DFT results

| Compound | Case | Functional | Remark | Segregation energy from the same sort of site in bulk Al₃Sc (negative if bound) at the most stable site [eV] |
|---|---|---|---|---|
| interstitial N at the Σ11 (113)[1-10] symmetric tilt grain boundary in L12 Al3Sc | 0.9 at/nm² of solute | r2SCAN | not checked against measurements | -0.69 |